DFT results

When interstitial O next to interstitial O in diamond-cubic Ge (Fd-3m) (at the measured lattice, charge 0, Cs symmetry, local vibrational mode: the 2nd highest of 4, shared by the defect's O and O) is calculated with DFT-HSE06, the vibrational wavenumber in the harmonic approximation using a cell with 64 sites and a single k point is 781 1/cm.

We ran rev-vdW-DF2 on star-C4 adsorbed on Si-terminated IrSi(011) (axes b < a < c) (star-C4: three bare carbon atoms around a fourth) (remark: this method missed its lab check) and found that its formation energy ΔE_f with respect to gaseous CH₄ and H₂ is 8.77 eV.

When interstitially incorporated hydrogen at the prismatic fault with (112̄0) habit plane in zinc oxide (ZnO) (P6₃mc) (displacement vector 1/2[11̄01], charge state +1) is calculated with DFT-r2SCAN (remark: not checked against measurements), the ΔE_seg, most favourable site in the fault, negative values favouring segregation is -0.672 eV.

When a Ga atom (bonded to 4 O; to 5 O without the defect; 2.23 Å from the defect) at an O vacancy holding one H (charge +1; as H on metal; the missing O was bonded to 4 Ga; nearest metals Ga at 1.8 Å, Ga at 2.1 Å, Ga at 2.2 Å, Ga at 2.3 Å and Ga at 3.4 Å) in amorphous Ga₂O₃ is calculated with HSE06 on r2SCAN geometries (remark: such values missed their lab check; a learned potential made the glass), the quadrupole interaction constant C_Q of the ⁷¹Ga nucleus is -17.6 MHz.